{"formula": "eldfellite-type NaV(SO4)2", "xc": "r2SCAN+U", "remark": "without LO-TO splitting", "highest Γ-point phonon frequency [cm-1]": 1313}